[PBE0-D3(BJ) on r2SCAN+rVV10 geometries] FSG (SiOF) with 7 at.% F (modeled as Si36F8O68), one triplet O2 molecule, lowest-energy interstitial site of one cell, centre 3.02 Å from the nearest pristine host atom, shortest contact with the host O···F 3.02 Å (remark: not checked against measurements; the glass is a bond-switching model; the search can miss sites where the gas takes an electron or reacts): binding energy of the dissolved species in the host (free gas as zero, negative if bound) = -0.21 eV
[PBEsol ΔSCF on r2SCAN+rVV10 geometries] silicon (100) surface (2×1) whose dimers each carry one hydrogen atom and one OH group, with all the groups on the same side of the row, surface Si atom (bonded to H and 2 Si, and to C of the adsorbate; 1.4 Å below the adsorbate-free surface's top heavy atom) beside reacted CO (inserted into a surface Si-Si bond), coverage = 0.85/nm2 (remark: other products may be lower): Si 2p3/2 XPS binding energy referred to the vacuum level of the surface before adsorption and calibrated to a single measured peak = 103.98 eV, silicon 2p3/2 core-electron binding energy shift (ΔCEBE) from the same level in the substrate = 0.27 eV
[HSE06 on r2SCAN geometries] amorphous InGaZnO4 with a low mass density of 5.53 g cm⁻³, O atom (bonded to 1 In and 3 Zn; 2.81 Å from the defect) at interstitial H (charge -1; as a hydroxyl; nearest metals Zn at 2.3 Å, Zn at 2.4 Å, Ga at 3.0 Å, In at 3.0 Å and Zn at 3.0 Å) (remark: such values missed their lab check; a learned potential made the glass; metals trap two of the electrons, and in HSE06 such forms are almost never as stable as charge +1; includes a lasting rearrangement of the glass; the sign means little, as η is near 1): ¹⁷O QCC (C_Q) = 3.76 MHz
[RPBE//PBE0-D3(BJ)] gas-phase reaction BHBr2 → BBr + HBr (remark: not checked against measurements): ΔH_298K of reaction = 324.9 kJ/mol
[r2SCAN] zinc-blende Si0.5Ge0.5 [#216], S substitutional on Si (S_Si), atomically ordered alloy, net magnetization 1 μB/cell (q = +1), 0 μB/cell (q = 0) (remark: such values missed their lab check): structural relaxation energy of the q = +1 state from the atomic positions of the q = 0 state = 0.02 eV, Huang–Rhys factor in charge state +1, starting from the geometry of charge state 0 = 0.88, effective vibrational energy ħΩ of the charge +1 state along the +1/0 configuration coordinate = 27 meV, structural relaxation energy of the q = 0 state from the atomic positions of the q = +1 state = 0.02 eV, Huang–Rhys factor in charge state 0, starting from the geometry of charge state +1 = 0.85, effective vibrational energy ħΩ of the charge 0 state along the +1/0 configuration coordinate = 27 meV
[ωB97M-V//ωB97X-D3(BJ)] the gas-phase dissociation AlMe(iBu) → AlMe + iBu (remark: not checked against measurements): bond dissociation energy at 0 K = 1.59 eV
[CCSD(T)//ωB97X-D3(BJ)] reaction TiO(OH)2(g) → Ti(OH)2(g) + O(g) (remark: not checked against measurements; some of this molecule's thresholds have a large triples correction): bond dissociation energy at 0 K = 7.06 eV
[rev-vdW-DF2//r2SCAN+rVV10] bare Co(0001), reaction Cl* + SiMe3* → SiMe3Cl (ligand's removal by a reducing agent's fragment; following SiMe3Cl → SiMe3* + Cl*; the grafted Si is bonded to three Co of the surface), 0.84 nm² cell (remark: not checked against measurements): forward reaction barrier, Ea,fwd = 1.44 eV, reverse barrier height with respect to the products in their adsorbed state = 0.63 eV, overall activation energy, largest rise from any state to a later one, with desorption included = 1.44 eV